Simulation summary

Calculations on the reaction AlMe2(OiPr) → AlMe(OiPr)* + Me* (dissociative adsorption) on bare Ta(110) (1.23 nm² cell) with r2SCAN+rVV10 (remark: the saddle may be that of another motion) yield a transition-state interatomic distance of the Al–C bond broken in the reaction of 2.12 Å and a lower bound on ν$_{imag}$ at the transition state of 61 1/cm. With binary-encounter-Bethe (BEB) theory on G0W0 levels//ωB97X-D3(BJ), we obtain for gaseous SiH2BrI (name: bromoiodosilane) (remark: not checked against measurements) a total ionization cross section at an incident electron energy of 100 eV of 12.4 Å², a total ionization cross section at an incident electron energy of 200 eV of 9.04 Å², a total ionization cross section at an incident electron energy of 500 eV of 4.96 Å² and a total ionization cross section at an incident electron energy of 1000 eV of 2.92 Å². With r2SCAN+rVV10, we obtain for the reaction O-Sb(OEt)2* → O-Sb(OH)(OEt)* + CH2=CH2 (alkene elimination; following O-H* + Sb(OEt)3 → O-Sb(OEt)2* + EtOH; the grafted Sb is bonded to one O of the surface) on α-cristobalite SiO$_2$(101) surface with a single-silanol density of 4.9 nm⁻² (periodic surface cell, 1.63 nm²) a distance between O and H at the transition state, the shorter of two bonds the reaction forms of 1.01 Å, a distance between O and H at the transition state, the longer of two bonds the reaction forms of 1.32 Å, a transition-state interatomic distance of the O–C bond broken in the reaction of 2.00 Å, a transition-state interatomic distance of the C–H bond broken in the reaction of 1.29 Å, a transition-state interatomic distance of the O–H bond broken in the reaction of 1.59 Å and a lower bound on ν$_{imag}$ at the transition state of 912 1/cm. With RPBE//r2SCAN+rVV10, we obtain for the etch reaction MnCl2(s) + N2H4(g) → MnCl2(N2H4)(g) of MnCl$_2$(s) (R-3m) (remark: only r2SCAN+rVV10 has a lab check's verdict) a net reaction energy per atom removed of 0.07 eV. With HSE06, we obtain for Mn on Ga's site next to a vacancy of Ga in wurtzite GaN (P63mc) (charge -2, spin 3/2, about Cs symmetry, nucleus: N with 1 Mn at 1.72 Å and 2 Ga at 1.94 Å, 1.72 Å from the atom with the most spin) (remark: may be spin-contaminated) a ¹⁴N HFC principal value A$_{ii}$ (lowest in magnitude) of -1.91 MHz, a ¹⁴N HFC principal value A$_{ii}$ (second largest in magnitude) of -8.83 MHz, a principal ¹⁴N hyperfine coupling constant of largest magnitude of -18.3 MHz and a core polarisation term of the ¹⁴N isotropic HFCC of 6.71 MHz. Calculations on a C atom (in C5H4N; bonded to H, N and C) of reacted pyridine (split into C5H4N (on O and Pt) and H (on Pt)) on (111) surface of platinum with 25% of its fcc hollows occupied by oxygen in a 2×2 superstructure (adsorbate coverage of 0.94 per nm²) with RPBE ΔSCF on r2SCAN+rVV10 geometries (remark: its lab check passed, but had no case like this; other products may be lower) yield a C 1s core-level binding energy (CLBE, Fermi-level reference, aligned to one measured peak) of 284.61 eV. With r2SCAN+rVV10, we obtain for the band of the skeletal bend at C bonded to O and Ru (mixed with the antisymmetric Ru-C stretch of C bonded to O and Ru; skeletal bend at Ru bonded to six C and N; the lower in wavenumber of 2 such; one mode per cell) at the reacting site after the step Ru(chd)(CO)3 → Ru(chd)(CO)2* + CO (chd = 1,3-cyclohexadiene) on β-Si$_3$N$_4$(0001) with 6.0 NH$_2$/nm² and 6.0 NH/nm² (supercell cross-section 1.5 nm²) (remark: the product may have lower forms) a weight of the assigned motion in the band of 44 %. With RPBE//rev-vdW-DF2, we obtain for the reaction of adsorbed MoF$_5$ with adsorbed Si to give adsorbed MoF$_4$ and adsorbed SiF on Mo(110) pre-covered with 10.7 Si atoms per nm² (cell cross-section 1.12 nm^2) (remark: a ligand has nearly left the adsorbed molecule; an adsorbed state may be short-lived; the surface itself rearranges; the path may rise further; only an estimate, as no saddle converged) a barrier height from the separately adsorbed reactants of 1.38 eV. Calculations on one impact of a neutral 25 eV Xe atom on bare W(110) (incident along the normal, on a line that passes 0.87 Å from W at the top and 0.84 Å from W 2.1 Å below the top, slab at 0 K, depths below the host's highest atom, negative above it) with r2SCAN molecular dynamics (remark: one trajectory, not a mean) yield an increase in potential energy at t = 60.8 fs of 11.27 eV, an increase in potential energy at t = 89 fs of 12.48 eV, an increase in potential energy at t = 137.9 fs of 12.04 eV, an increase in potential energy at t = 161.4 fs of 13.68 eV, an increase in potential energy at t = 184.9 fs of 12.90 eV and an increase in potential energy at t = 231.8 fs of 8.57 eV. With HSE06 on r2SCAN geometries, we obtain for MgZnO$_2$ (Pmc21) with 12.5% of the Zn sites occupied by Sb (2.6×10²¹ cm⁻³) (ordered alloy, neutral dopant supercell, cell not relaxed after doping (undoped r2SCAN lattice), m site, no spin-orbit) (remark: not checked against measurements; the host is distorted throughout the cell; another form is close in energy, and other methods may prefer it) a calculated gap between occupied and unoccupied bands of the doped supercell at the sampled k-points of 1.062 eV. With optB88-vdW//rev-vdW-DF2, we obtain for SiH$_3$N(CH$_3$)$_2$ adsorbed on Si-terminated NbSi$_2$(10-12) with 13.7 × 10¹⁴ atoms/cm² of predeposited Si (cell cross-section 1.53 nm^2) (remark: the same calculation in rev-vdW-DF2 missed its lab check on clean surfaces; the surface itself rearranges; an adsorbed state may be short-lived; it may split as it lands; the layer has a lower arrangement that the search missed; it binds differently on the clean surface) a change in adsorption energy relative to the clean surface (positive = weaker binding) of 0.49 eV. With rev-vdW-DF2, we obtain for an ordered monolayer of the phosphonic acid C6H7O3P (R-PO(OH)2 → RPO3H* + ½ H2, R = phenyl) on unfunctionalized ZrN(100) (molecular coverage 4.77 nm⁻², 2 per periodic cell) (remark: not checked against measurements) an energy change per molecule on reaction of the gas with the uncoated surface (negative if energy is released) of -4.13 eV, an area-normalized reaction energy with respect to the uncoated substrate and the vapor (negative values favorable) of -19.7 eV/nm² and a WF of the uncoated surface of 2.75 eV.